Simulation summary

With PBEsol on HSE06 geometries, we obtain for C_i in diamond-cubic Ge (at the measured lattice, charge +1, spin 1/2, about C2v symmetry, nucleus: Ge with 4 Ge at 2.39 to 2.45 Å, 3.53 Å from the atom with the most spin, mean of 2 alike) (remark: the isotropic part lacks core polarization) an a_iso(⁷³Ge) of -15.3 MHz and a b(⁷³Ge) (hyperfine tensor with A∥ = a + 2b) of -2.23 MHz.
With r²SCAN on HSE06 geometries, we obtain for Tc_Ge in rutile GeO2 (charge +2, spin 1/2, about D2h symmetry, nucleus: Ge with 6 O at 1.84 to 1.92 Å, 2.96 Å from the atom with the most spin, mean of 2 alike) (remark: the isotropic part lacks core polarization) an a_iso(⁷³Ge) of -39.4 MHz and a b(⁷³Ge) (hyperfine tensor with A∥ = a + 2b) of -1.30 MHz.